Xe(100) [Fm-3m]/K₂PtCl₆(100) [Fm-3m] interface
functional: r²SCAN+rVV10
work of separation W_sep: 0.0712 J/m²
shortest nearest-neighbor distance across the interface: 3.98 Å
interface dipole Δ: -0.0405 eV

bilayer ZrTiSe4
functional: r²SCAN+rVV10
normal traction–separation stiffness: 63.8 GPa/nm
tangential stiffness: 19.6 GPa/nm
interlayer gap measured between outermost atom centers: 3.00 Å